DFT results

Formula  Space group  Case  Method  Result
Al5P3Sb2  R3m  -  PET-OMAD-S (machine-learned potential)  frequency of the lowest Γ-point optical mode (negative values denote imaginary frequencies) 41.28 cm-1
Cu2SrTe2  #139  -  DFT-r2SCAN  frequency of the lowest Γ-point optical mode (negative values denote imaginary frequencies) 20.67 cm-1
GeO8SrTa2  #12  -  DFT-PBEsol  frequency of the lowest Γ-point optical mode (negative values denote imaginary frequencies) 61.49 cm-1; mean high-frequency relative permittivity 3.455; n_∞ (orientational average) 1.859
Nb4Pt  #166  -  DFT-PBEsol  frequency of the lowest Γ-point optical mode (negative values denote imaginary frequencies) 105.4 cm-1
C5N4  #161  under 1.5 GPa  HSE06+D3  frequency of the lowest Γ-point optical mode (negative values denote imaginary frequencies) 67.42 cm-1
CoGeMnTi  #216  -  DFT-PBEsol  frequency of the lowest Γ-point optical mode (negative values denote imaginary frequencies) 237.8 cm-1
CSn7  #215  shear strain of +1.5% between the [001] and [110] directions  DFT-PBEsol  frequency of the lowest Γ-point optical mode (negative values denote imaginary frequencies) 35.35 cm-1
moncheite (platinum ditelluride)  -  -  rev-vdW-DF2  frequency of the lowest Γ-point optical mode (negative values denote imaginary frequencies) 107.0 cm-1